TiPtGe₂ [Pmc2₁], (010) surface plane, 12.9 Å thin film / DFT-PBEsol / surface energy σ 1.53 J m⁻²
delafossite silver aluminium oxide [R3̄m], (101̄0) surface plane, 5.8 Å thin film / DFT (r2SCAN) / surface energy σ 2.56 J m⁻²
Rb₂NaLaF₆ [I4/m], (100) surface plane, 9.5 Å thin film / PET-MAD-S 1.6 (machine-learned potential) / surface energy σ 0.52 J m⁻²
CoPd₂ [I4/mmm], (001) surface plane, 11.1 Å thin film / SOGGA (remark: doubtful: it includes the strain energy of another functional's geometry) / surface energy σ 1.90 J m⁻²